Calculated properties

aluminium orthovanadate (AlVO₄) (space group No. 63) by DFT (PBEsol) -> hole effective mass (harmonic mean over directions) 1.876 m0, modulus of rigidity (Hill average) 70.26 GPa, Hill-averaged Young's modulus 174.7 GPa, polycrystalline Poisson's ratio ν (Hill average) 0.243, isotropic aggregate VP 7.545 km s⁻¹
Pb₅S₄Te (space group No. 166) by r2SCAN+rVV10 (remark: doubtful) -> hole effective mass (harmonic mean over directions) 0.138 m0
Pb₂CdSnTe₄ (space group No. 160) by OFR2 (remark: doubtful: the gap is so narrow that the bands may be inverted) -> hole effective mass (harmonic mean over directions) 0.246 m0
Ge₄SSeTe₂ (space group No. 6) by DFT (r2SCAN) -> hole effective mass (harmonic mean over directions) 1.061 m0
Sn₂Bi₂Te₂S₃ (space group No. 8) by N12 -> hole effective mass (harmonic mean over directions) 0.262 m0
CsN3 (space group R-3m) by DFT (PBEsol) (remark: doubtful: two programs disagree under PBEsol) -> hole effective mass (harmonic mean over directions) 2.167 m0, polycrystalline Poisson's ratio ν (Hill average) 0.415
AuGaS₂ (space group No. 122) by MVS -> hole effective mass (harmonic mean over directions) 0.497 m0
Mg₂HgZnS₄ (space group No. 160) by DFT (r2SCAN) -> hole effective mass (harmonic mean over directions) 0.515 m0
LiCa₂PSe (space group No. 123) by TASK -> hole effective mass (harmonic mean over directions) 0.470 m0
InAl₄P₅ (space group No. 82) by LAK -> hole effective mass (harmonic mean over directions) 0.369 m0
CsNa₂CuO₂ (space group No. 139) by DFT (r2SCAN) (remark: doubtful) -> hole effective mass (harmonic mean over directions) 2.926 m0
Ac2NTeI (space group C2/m) by DFT (PBEsol) -> hole effective mass (harmonic mean over directions) 0.808 m0, maximum phonon frequency at Γ (simulation cell) 446.1 cm⁻¹
Bi₂P₂Te₄I₃Br (space group No. 8) by rVV10 -> hole effective mass (harmonic mean over directions) 0.672 m0, modulus of rigidity (Hill average) 10.03 GPa, Hill-averaged Young's modulus 26.22 GPa, maximum phonon frequency at Γ (simulation cell) 260.9 cm⁻¹, mixing energy relative to BiPTe₂I₂ and BiPTe₂Br₂ in the Pm structure 2.416 meV atom⁻¹, polycrystalline Poisson's ratio ν (Hill average) 0.307
Sr2ZnO2ClBr (space group I4mm) by DFT (r2SCAN) -> hole effective mass (harmonic mean over directions) 0.731 m0
GaSiO3 (space group P-31m) by hybrid DFT (HSE06) (remark: doubtful) -> hole effective mass (harmonic mean over directions) 1.055 m0
LaLuS₂F₂ (space group No. 12) by WC -> hole effective mass (harmonic mean over directions) 0.538 m0
Cs₂SnSb₂ (space group No. 72) by rev-vdW-DF2 -> hole effective mass (harmonic mean over directions) 0.704 m0
HfSi₅C₆ (space group No. 146) by GFN1-xTB (tight binding) -> hole effective mass (harmonic mean over directions) 2.922 m0, modulus of rigidity (Hill average) 91.77 GPa, Hill-averaged Young's modulus 235.1 GPa, C11 312.9 GPa, C12 126.3 GPa
CaCdSi₂N₄ (space group No. 82) by PBEsol+U -> hole effective mass (harmonic mean over directions) 1.263 m0
Ca₂HfOS₃ (space group No. 71) by DFT (PBEsol) -> hole effective mass (harmonic mean over directions) 0.495 m0
MgCd₂BeSSe₃ (space group No. 6) by DFT (PBEsol) -> hole effective mass (harmonic mean over directions) 0.316 m0, modulus of rigidity (Hill average) 19.06 GPa, Hill-averaged Young's modulus 51.24 GPa, polycrystalline Poisson's ratio ν (Hill average) 0.344, isotropic aggregate VP 4.162 km s⁻¹
Bi₂STeSe (space group No. 10) by DFT (r2SCAN) -> hole effective mass (harmonic mean over directions) 0.210 m0
half-Heusler ZrPtPb by DFT (PBEsol) -> hole effective mass (harmonic mean over directions) 0.342 m0, modulus of rigidity (Hill average) 57.86 GPa, Hill-averaged Young's modulus 152.0 GPa, C11 203.6 GPa, C12 101.8 GPa
ZrTiSe₂S₄ (space group No. 6) by r2SCAN+D3(BJ) -> hole effective mass (harmonic mean over directions) 0.501 m0, maximum phonon frequency at Γ (simulation cell) 572.1 cm⁻¹, mixing energy relative to ZrTiS₆ and ZrTiSe₆ in the Pm structure 19.13 meV atom⁻¹
CaAsO₂Cl (space group No. 11) by DFT (r2SCAN) -> hole effective mass (harmonic mean over directions) 1.371 m0
Rb₅AgC₂O₆F₂ (space group No. 6) by DFT (PBEsol) (remark: doubtful) -> hole effective mass (harmonic mean over directions) 7.208 m0
K₂Mg₂PSb (space group No. 99) by DFT (r2SCAN) (remark: doubtful) -> hole effective mass (harmonic mean over directions) 0.602 m0
ScGaN2 (space group R-3m) by DFT (PBEsol) -> hole effective mass (harmonic mean over directions) 0.640 m0, modulus of rigidity (Hill average) 130.7 GPa, Hill-averaged Young's modulus 326.6 GPa, C11 428.5 GPa, C12 129.6 GPa
BaSr₂Sb₂ (space group No. 164) by mTASK -> hole effective mass (harmonic mean over directions) 0.996 m0
ZrTiPt₂Si₂ (space group No. 115) by DFT (r2SCAN) -> hole effective mass (harmonic mean over directions) 0.570 m0
CsFeF6 (space group R-3m) by DFT (r2SCAN) -> hole effective mass (harmonic mean over directions) 5.343 m0
BaCaF₄ (space group No. 63) by r2SCAN+D3(BJ) (remark: doubtful) -> hole effective mass (harmonic mean over directions) 4.458 m0